At the r2SCAN+rVV10 level, Nb4MoSe10 [R3m] shows a plasma frequency ωp of 1.29 eV, a Fermi velocity vF (rms) of 2.05 ×10⁵ m/s, a product of resistivity and mean free path of 71.4 ×10⁻¹⁶ Ω m², a minimum plasma frequency of 0.53 eV, a maximum Drude plasma frequency of 1.53 eV and a ρλ product along the best axis of 50.0 ×10⁻¹⁶ Ω m². At the DFT-r2SCAN level, Cu3GeSe4 [I-42m] shows a plasma frequency ωp of 2.99 eV, a Fermi velocity vF (rms) of 3.66 ×10⁵ m/s, a product of resistivity and mean free path of 22.3 ×10⁻¹⁶ Ω m², a minimum plasma frequency of 2.94 eV, a maximum Drude plasma frequency of 3.01 eV and a ρλ product along the best axis of 21.6 ×10⁻¹⁶ Ω m². According to DFT-r2SCAN, Hf5Ru4In [P4/mmm] has a plasma frequency ωp of 2.91 eV, a Fermi velocity vF (rms) of 4.26 ×10⁵ m/s, a product of resistivity and mean free path of 27.1 ×10⁻¹⁶ Ω m², a minimum plasma frequency of 2.65 eV, a maximum Drude plasma frequency of 3.03 eV and a ρλ product along the best axis of 26.4 ×10⁻¹⁶ Ω m². At the DFT-r2SCAN level, RhTi6S12 [C2/m] shows a plasma frequency ωp of 1.76 eV, a Fermi velocity vF (rms) of 2.77 ×10⁵ m/s, a product of resistivity and mean free path of 47.5 ×10⁻¹⁶ Ω m², a minimum plasma frequency of 1.42 eV, a maximum Drude plasma frequency of 1.93 eV and a ρλ product along the best axis of 41.0 ×10⁻¹⁶ Ω m². According to DFT-r2SCAN, La2Mg3Ag4 [Cmce] has a plasma frequency ωp of 2.71 eV, a Fermi velocity vF (rms) of 3.01 ×10⁵ m/s, a product of resistivity and mean free path of 22.2 ×10⁻¹⁶ Ω m², a minimum plasma frequency of 2.46 eV, a maximum Drude plasma frequency of 2.89 eV and a ρλ product along the best axis of 19.8 ×10⁻¹⁶ Ω m². According to DFT-r2SCAN, Am [Fm-3m] has a plasma frequency ωp of 2.49 eV, a Fermi velocity vF (rms) of 2.87 ×10⁵ m/s and a product of resistivity and mean free path of 23.4 ×10⁻¹⁶ Ω m². According to DFT-r2SCAN, Zr2Ni3 [Cmce] has a plasma frequency ωp of 3.21 eV, a Fermi velocity vF (rms) of 2.46 ×10⁵ m/s, a product of resistivity and mean free path of 12.5 ×10⁻¹⁶ Ω m², a minimum plasma frequency of 2.69 eV, a maximum Drude plasma frequency of 3.86 eV and a ρλ product along the best axis of 9.36 ×10⁻¹⁶ Ω m². According to DFT-r2SCAN, Pd2ScF8 [C2/m] has a plasma frequency ωp of 1.86 eV, a Fermi velocity vF (rms) of 4.12 ×10⁵ m/s, a product of resistivity and mean free path of 58.5 ×10⁻¹⁶ Ω m², a minimum plasma frequency of 0.06 eV, a maximum Drude plasma frequency of 3.21 eV and a ρλ product along the best axis of 19.5 ×10⁻¹⁶ Ω m².